Simulation summary

| Crystal | Space group | Functional | Result |
|---|---|---|---|
| cubic AmBr6Fr2Na | #225 | r²SCAN+rVV10 | mean Bader basin volume (Fr) 45.5 Å³; mean Bader basin volume (Na) 8.9 Å³; mean Bader basin volume (Am) 20.2 Å³; mean Bader basin volume (Br) 41.2 Å³ |
| tetragonal Fe2Ni9Rh | #123 | r2SCAN meta-GGA | mean Bader basin volume (Fe) 10.2 Å³; mean Bader basin volume (Ni) 10.9 Å³; mean Bader basin volume (Rh) 14.4 Å³ |
| hexagonal Ca6GaSb2 | #189 | r²SCAN+rVV10 | mean Bader basin volume (Ca) 17.2 Å³; mean Bader basin volume (Ga) 57.8 Å³; mean Bader basin volume (Sb) 56.5 Å³ |
| triclinic C20H15N3O | #2 | r²SCAN+rVV10 | mean Bader basin volume (C) 10.7 Å³; mean Bader basin volume (H) 6.2 Å³; mean Bader basin volume (O) 17.6 Å³; mean Bader basin volume (N) 12.6 Å³ |
| Pt5GeSi | P4/mmm | r2SCAN meta-GGA | mean Bader basin volume (Pt) 17.6 Å³; mean Bader basin volume (Ge) 12.3 Å³; mean Bader basin volume (Si) 7.1 Å³ |
| orthorhombic CaHf2N4Ti | #74 | r2SCAN meta-GGA | mean Bader basin volume (Ca) 10.2 Å³; mean Bader basin volume (Hf) 10.7 Å³; mean Bader basin volume (Ti) 9.3 Å³; mean Bader basin volume (N) 13.1 Å³ |
| monoclinic Cl6Co2CsCu | #15 | r²SCAN+U+rVV10 | mean Bader basin volume (Cs) 36.5 Å³; mean Bader basin volume (Cu) 14.4 Å³; mean Bader basin volume (Co) 12.2 Å³; mean Bader basin volume (Cl) 28.9 Å³ |
| tetragonal Ge3La2Pt4Sc | #115 | r2SCAN meta-GGA | mean Bader basin volume (La) 21.4 Å³; mean Bader basin volume (Sc) 11.1 Å³; mean Bader basin volume (Pt) 24.2 Å³; mean Bader basin volume (Ge) 16.7 Å³ |
| tetragonal B2Nb2Ru5Sn | #127 | r2SCAN meta-GGA | mean Bader basin volume (Nb) 13.2 Å³; mean Bader basin volume (Ru) 15.7 Å³; mean Bader basin volume (Sn) 14.7 Å³; mean Bader basin volume (B) 7.2 Å³ |
| TiPd9Sb2 | P4/mmm | r2SCAN meta-GGA | mean Bader basin volume (Ti) 9.7 Å³; mean Bader basin volume (Pd) 16.1 Å³; mean Bader basin volume (Sb) 17.4 Å³ |
| EuMgPb2 | P4/mmm | r2SCAN meta-GGA | mean Bader basin volume (Eu) 21.6 Å³; mean Bader basin volume (Mg) 12.2 Å³; mean Bader basin volume (Pb) 39.1 Å³ |
| monoclinic ordered MgIn0.5Ga1.5 | #15 | r2SCAN meta-GGA | mean Bader basin volume (Mg) 7.2 Å³; mean Bader basin volume (In) 31.2 Å³; mean Bader basin volume (Ga) 24.5 Å³ |
| monoclinic Ag3Ba2S6U | #12 | r²SCAN+rVV10 | mean Bader basin volume (Ag) 20.8 Å³; mean Bader basin volume (Ba) 26.4 Å³; mean Bader basin volume (U) 18.0 Å³; mean Bader basin volume (S) 26.0 Å³ |
| orthorhombic CO4Pb2 | #19 | r2SCAN meta-GGA | mean Bader basin volume (Pb) 25.9 Å³; mean Bader basin volume (C) 3.3 Å³; mean Bader basin volume (O) 14.4 Å³ |
| orthorhombic CoMg2Sc6 | #38 | r2SCAN meta-GGA | mean Bader basin volume (Sc) 18.2 Å³; mean Bader basin volume (Mg) 30.2 Å³; mean Bader basin volume (Co) 32.0 Å³ |
| rhombohedral Br9Cs3Gd2 | #167 | r²SCAN+rVV10 | mean Bader basin volume (Cs) 39.4 Å³; mean Bader basin volume (Gd) 17.1 Å³; mean Bader basin volume (Br) 39.8 Å³ |
| orthorhombic Ce2O5Ra2 | #55 | r²SCAN+U | mean Bader basin volume (Ra) 29.5 Å³; mean Bader basin volume (Ce) 20.3 Å³; mean Bader basin volume (O) 17.0 Å³ |
| monoclinic Ag8S2Se | #12 | r2SCAN meta-GGA | mean Bader basin volume (Ag) 18.5 Å³; mean Bader basin volume (Se) 25.5 Å³; mean Bader basin volume (S) 21.8 Å³ |
| BaPdCuAl5 | Imm2 | r2SCAN meta-GGA | mean Bader basin volume (Ba) 25.5 Å³; mean Bader basin volume (Pd) 33.6 Å³; mean Bader basin volume (Cu) 26.5 Å³; mean Bader basin volume (Al) 13.7 Å³ |
| monoclinic Au6ScZr5 | #8 | r2SCAN meta-GGA | mean Bader basin volume (Sc) 10.2 Å³; mean Bader basin volume (Zr) 15.3 Å³; mean Bader basin volume (Au) 25.1 Å³ |
| monoclinic BaBeN3Pu | #11 | r2SCAN meta-GGA | mean Bader basin volume (Ba) 25.2 Å³; mean Bader basin volume (Be) 1.6 Å³; mean Bader basin volume (Pu) 16.1 Å³; mean Bader basin volume (N) 16.5 Å³ |
| tetragonal La3N5V | #140 | r2SCAN meta-GGA | mean Bader basin volume (La) 18.4 Å³; mean Bader basin volume (V) 7.7 Å³; mean Bader basin volume (N) 14.5 Å³ |
| HfVSi2O7 | C2 | r²SCAN+U | mean Bader basin volume (Hf) 10.4 Å³; mean Bader basin volume (V) 11.3 Å³; mean Bader basin volume (Si) 2.7 Å³; mean Bader basin volume (O) 14.5 Å³ |
| hexagonal AgS8Ta4 | #194 | r2SCAN meta-GGA | mean Bader basin volume (Ag) 18.3 Å³; mean Bader basin volume (Ta) 12.8 Å³; mean Bader basin volume (S) 23.7 Å³ |
| monoclinic AuBaS3Sc | #11 | r2SCAN meta-GGA | mean Bader basin volume (Ba) 25.7 Å³; mean Bader basin volume (Au) 20.9 Å³; mean Bader basin volume (Sc) 10.3 Å³; mean Bader basin volume (S) 27.5 Å³ |
| monoclinic CmIrO4 | #14 | r2SCAN meta-GGA | mean Bader basin volume (Cm) 16.5 Å³; mean Bader basin volume (Ir) 11.7 Å³; mean Bader basin volume (O) 11.9 Å³ |
| tetragonal As2RuSrV | #119 | r2SCAN meta-GGA | mean Bader basin volume (Sr) 19.2 Å³; mean Bader basin volume (V) 11.2 Å³; mean Bader basin volume (Ru) 20.0 Å³; mean Bader basin volume (As) 25.5 Å³ |
| triclinic P6Rb4Se18Th2 | #2 | r²SCAN+rVV10 | mean Bader basin volume (Rb) 28.9 Å³; mean Bader basin volume (Th) 21.9 Å³; mean Bader basin volume (P) 14.9 Å³; mean Bader basin volume (Se) 34.0 Å³ |
| rhombohedral C8H2Mn2O6 | #148 | r²SCAN+rVV10 | mean Bader basin volume (Mn) 12.5 Å³; mean Bader basin volume (H) 6.2 Å³; mean Bader basin volume (C) 9.1 Å³; mean Bader basin volume (O) 15.3 Å³ |
| monoclinic F6In2Sr | #15 | r2SCAN meta-GGA | mean Bader basin volume (Sr) 16.4 Å³; mean Bader basin volume (In) 19.7 Å³; mean Bader basin volume (F) 16.5 Å³ |
| monoclinic Al2CaNi4Y2 | #12 | r2SCAN meta-GGA | mean Bader basin volume (Ca) 14.2 Å³; mean Bader basin volume (Y) 16.8 Å³; mean Bader basin volume (Ni) 22.6 Å³; mean Bader basin volume (Al) 13.1 Å³ |
| trigonal CaCoO6Os | #149 | r²SCAN+U | mean Bader basin volume (Ca) 12.4 Å³; mean Bader basin volume (Co) 7.0 Å³; mean Bader basin volume (Os) 9.6 Å³; mean Bader basin volume (O) 13.2 Å³ |